zinc orthosilicate phase II, uniaxial strain ∥ [001]: +2.4% by rigid-ion Morse (force field) → energy relative to the unstrained cell 1.397 meV/atom, uniaxial stress, positive in tension 1.646 GPa
2H-WSe2 [P63/mmc], +4.5% shear strain between [1-100] and [0001] by GFN1-xTB (tight binding) (remark: doubtful) → mean electron effective mass 0.55 m_e
TaSbO5 [Cmcm] by hybrid DFT (HSE06) → calculated band gap 2.89 eV
YSbTeSe [R3m] by r²SCAN+rVV10 → density of states within about 0.2 eV of the Fermi level 0.453 states/eV per atom, mean Fermi velocity 4.578 10⁵ m/s
Cs2BiSbO4 [C2], 33% unlike-species pairs, C2 ordering by MACE-MPA-0+D3(BJ) (machine-learned potential) → bulk modulus 24 GPa
In3AlN4 [P3m1] by DFT-PBE → calculated band gap 0.19 eV
trilithium niobate [Pnma] by DFT (LDA) (remark: doubtful: it includes the strain energy of another functional's geometry) → formation energy -2.67 eV/atom
IrCoSi2 [P21] by DFT-PBE → volume 12.3 Å³/atom
YLaAl2O6 [R3] by HSE06@PBE → calculated band gap 5.82 eV
Ti6AlSiC4 [P-6m2] by MACE-MPA-0 (machine-learned potential) → volume 12.4 Å³/atom
WMoN2 [P3m1], +1.5% biaxial strain in the (0001) plane, other dimensions held by DFT-PBEsol → density of states within about 0.4 eV of the Fermi level 0.401 states/eV per atom
SnO2 [P42/nmc] by DFT (LDA) (remark: doubtful) → mean distance to the nearest neighbour 2.026 Å
AgCuBr2 [R3m], uniaxial strain ∥ [0001]: +0.75% by GFN1-xTB (tight binding) → volume 27.7 Å³/atom
MoSSe [P63mc] by DFT (r2SCAN) (remark: doubtful: it includes the strain energy of another functional's geometry) → energy relative to the P-6m2 order -6.157 meV/atom
CuPt-ordered GaAlAs2 by PET-OMat-S (machine-learned potential) → volume 23.7 Å³/atom
chalcopyrite silver indium diselenide by DFT-PBEsol → density 5.802 g/cm³, mean distance to the nearest neighbour 2.606 Å, lattice constant a 6.061 Å, lattice constant c 11.86 Å, mean distance from the Ag site to its 4 nearest neighbours 2.606 Å; vs expt.: density 5.81 g/cm³ (chalcopyrite, X-ray), a = 6.102, c = 11.69 Å (chalcopyrite, 298 K)